First-principles data

compound & case & theory & remark & result \\
\hline
gas-phase reaction BiH3 + H2O → BiH2(OH) + H2 & - & ωB97M(2)//PBE0-D3(BJ) & not checked against measurements; the barrier from the reactants' complex may be much higher & activation enthalpy at 298 K (one step, from separated reactants) 159.7 kJ/mol \\
gas-phase oxygen transfer Ir(MeCp) + N2O → IrO(MeCp) + N2 & - & ωB97M-V//ωB97X-D3(BJ) & this method missed its lab check on activation energies; strong spin-orbit coupling is left out & activation enthalpy at 298 K (from separated reactants, triplet path) -129.0 kJ/mol \\
gas-phase reaction HCl + cyclo[OSiH2OSiH2OSiH2] → HOSiH2OSiH2OSiH2Cl & second reactant: a molecular model of a siloxane ring of three Si; surface modeled: silica & PW6B95-D3(BJ)//ωB97X-D3(BJ) & not checked against measurements; part of the path wasn't followed, so the barrier may be higher & activation enthalpy at 298 K (from separated reactants, singlet path) 78.1 kJ/mol \\
gas-phase reaction MoOCl4 + SiF(OH)(OSiH3)2 → Mo(OSiF(OSiH3)2)(OH)Cl4 & second reactant: a molecular model of a silanol beside a fluoride; surface modeled: silica & PBE0-D3(BJ)//ωB97X-D3(BJ) (ωB97X-V for some structures) & not checked against measurements & activation enthalpy at 298 K (from separated reactants, singlet path) 81.3 kJ/mol \\
gas-phase reaction Zr(OEt)4 → Zr(OH)(OEt)3 + C2H4 & - & CCSD(T)//PBE0-D3(BJ) & not checked against measurements & activation enthalpy at 298 K (one step) 279.5 kJ/mol \\
gas-phase reaction Lu(OiPr)3 → LuH(OiPr)2 + Me2CO & - & PBE0-D3(BJ) & not checked against measurements; the saddle lies below the separated products & activation enthalpy at 298 K (one step) 106.3 kJ/mol; activation entropy at 298 K and 1 bar (one step) -18 J/(mol K) \\
gas-phase reaction between WOF4 and SiH2Cl2 yielding the addition product W(SiH2ClO)ClF4 & - & PW6B95-D3(BJ)//ωB97X-D3(BJ) & not checked against measurements & activation enthalpy at 298 K (from separated reactants, singlet path) 68.4 kJ/mol \\
gas-phase formation of BBr2OCHO and HBr from BBr3 and HCOOH by protonolysis & - & ωB97M-V//ωB97X-D3(BJ) & this method missed its lab check on activation energies & activation enthalpy at 298 K (from separated reactants, singlet path) -14.7 kJ/mol \\
gas-phase reaction HfCl4 + HOSiH2OSiH2OH → Hf(OSiH2OSiH2OH)Cl3 + HCl & path: direct proton transfer from the second OH; second reactant: a molecular model of a pair of neighbouring silanols; surface modeled: silica & ωB97M-V//ωB97X-D3(BJ) & not checked against measurements; the saddle lies below the separated products & activation enthalpy at 298 K (from separated reactants, singlet path) -68.4 kJ/mol \\
the gas-phase reaction SiH3(NHtBu) → SiH2 + tBuNH2 & - & CCSD(T)//PBE0-D3(BJ) & not checked against measurements & activation enthalpy at 298 K (one step) 286.2 kJ/mol \\
gas-phase reaction P(OEt)3 + NH3 → P(NH2)(OEt)2 + EtOH & - & ωB97M-V//PBE0-D3(BJ) & not checked against measurements; the barrier from the reactants' complex may be much higher & activation enthalpy at 298 K (one step, from separated reactants) 205.9 kJ/mol; Gibbs energy of activation at 298 K and 1 bar (one step, from separated reactants) 254 kJ/mol; Gibbs energy of activation at 500 K and 1 bar (one step, from separated reactants) 287 kJ/mol; Gibbs energy of activation at 700 K and 1 bar (one step, from separated reactants) 319 kJ/mol \\
the gas-phase protolysis SiH2I2 + HI → SiHI3 + H2 & - & PBE0-D3(BJ)//ωB97X-D3(BJ) & the same calculation in ωB97M-V missed its lab check on activation energies & activation enthalpy at 298 K (from separated reactants, singlet path) 135.2 kJ/mol \\